First-principles data

the reaction Rh(Me-amd)(CO)2(g) + O2(g) → Rh(s) + CH3NC(CH3)NCH2(g) + 2 CO2(g) + 1/2 H2(g), Me-amd: N,N'-dimethylacetamidinate by RPBE//rev-vdW-DF2 (remark: this method missed its lab check, putting depositions too far uphill) -> electronic reaction energy ΔEr -3.72 eV, reaction free energy ΔG(T = 200 °C, pi = 1 bar for each gas) -4.61 eV, reaction free energy ΔG(T = 300 °C, pi = 1 bar for each gas) -4.77 eV, reaction free energy ΔG(T = 400 °C, pi = 1 bar for each gas) -4.93 eV
H-terminated Si(100)-(2×1) (one H per dimer atom), band of the rock of CH3 bonded to Al (the higher in wavenumber of 2 such; one mode per cell) at the reacting site after the step Si-H* + AlMe3 → Si-AlMe2* + CH4, cell covering 1.2 square nanometres by GGA-PBEsol (remark: not checked against measurements; the product may have lower forms) -> IR intensity per cell from the dynamic dipole normal to the surface 82 km/mol
wurtzite Al0.67Sc0.33N(0001) film sandwiched between two Pt(111) electrodes under short-circuit boundary conditions, 8 cation planes thick, ordered alloy with zigzag chains of the rarer cation, fcc Pt strained to fit the film, single domain, with In in place of all the outermost cations at its top interface, polarized toward the top interface by LDA on r2SCAN+rVV10 geometries (remark: the same calculation in HSE06 missed its lab check; a band edge is near the Fermi level in r2SCAN+rVV10, so carriers may spill into the film) -> electron Schottky barrier height with polarization pointing away from the interface 1.64 eV, electron SBH at the interface on the head side of the polarization vector 2.83 eV, Φp (P pointing away from the interface) 1.26 eV, depth of the valence-band maximum below the electrode Fermi level (P toward the interface) 0.07 eV
Mo(Zn) Σ3 (111)/[1-10] symmetric tilt grain boundary, bcc Mo host with Zn at the boundary, solute on the Mo site 1.9 Å away from the interface plane, boundary area of 0.69 nm² per solute atom by r²SCAN (remark: this method missed its lab check) -> E_seg vs. substitutional solute in bulk Mo (E_seg < 0: segregation favored) -0.15 eV
titanium tantalum nitride (TiTaN2) [I41/amd, tetragonal], Fe-on-N substitution, chemically ordered alloy by optB86b-vdW on r2SCAN geometries (remark: not checked against measurements) -> solution energy of Fe relative to bulk Fe and N2 5.30 eV
amorphous indium-gallium oxide (1:2 In:Ga), In atom (bonded to 6 O; to 5 O without the defect; 2.85 Å from the defect) at an O vacancy (charge +2; the missing O was bonded to 3 In and 1 Ga; nearest metals In at 2.3 Å, In at 2.3 Å, Ga at 2.5 Å, In at 2.9 Å and Ga at 3.6 Å) by HSE06 on r2SCAN geometries (remark: such values missed their lab check, which had only other elements; a learned potential made the glass; includes a lasting rearrangement of the glass) -> indium-115 quadrupolar coupling C_Q 239 MHz
Ti diffusion along the fcc-Al (001) Σ5 twist grain boundary by r²SCAN (remark: this method missed its lab check) -> ΔE_seg (reference: most stable solute site in bulk Al, negative = segregation favored) -0.26 eV
gas-phase dissociative ionization e⁻ + IrCp(CO)(thf) → Ir(CO)(thf) + Cp⁺ + 2 e⁻, thf: tetrahydrofuran by ωB97M-V//ωB97X-D3(BJ) (remark: not checked against measurements) -> thermochemical onset at 0 K 11.20 eV
Ni3Si [Pm-3m], Br trapped at a vacancy of Si by r²SCAN (remark: not checked against measurements; the small cell strains the interstitial, raising its energy) -> log10 of the vacancy-to-host-atom ratio at which half of the bromine is trapped at 100 °C -88.9, log10 of the vacancy-to-host-atom ratio at which half of the bromine is trapped at 400 °C -49.0, log10 of the vacancy-to-host-atom ratio at which half of the bromine is trapped at 800 °C -30.5
gas-phase electron–WI6 collision process yielding the WI5⁺ fragment ion, a neutral I atom and 2 free electrons by CCSD(T)//ωB97X-D3(BJ) (remark: not checked against measurements; some of this molecule's thresholds have a large triples correction; a ground state's spin is unsure; the neutral has a lower form) -> thermochemical onset at 0 K 8.32 eV
β-Ga2O3 [C2/m], Hf on Ga's site next to a vacancy of Ga, on the Ga site with 4 O neighbours at a mean 1.84 Å and the Ga site with 4 O neighbours at a mean 1.84 Å, net spin 1 μB at charge -1 and 0 μB at charge -2, in a metastable form at charge -2 by HSE06 (remark: it has rearranged away from the named sites; one charge is never the lowest (negative U); the carrier changes its orbital on the way; the host also self-traps holes; from an extrapolated curve; such barriers missed their lab check, and real ones can be far lower) -> classical hole trapping barrier from configuration-coordinate potential energy curves, defect charge -2 before capture 0.20 eV
NH2/NH-terminated β-Si3N4(0001) (6.0 NH2 nm⁻², 6.0 NH nm⁻²), reaction N-H* + RuCp2 → N-Ru(C5H5)* + CpH (first ligand exchange), cell cross-section 1.50 nm² parallel to the surface by rev-vdW-DF2//r2SCAN+rVV10 (remark: r2SCAN+rVV10 missed its lab check on barriers; the path ends above the lowest product, and the step's own rise may be far lower) -> maximum uphill energy along the full pathway through desorption, from any state to any later one 3.07 eV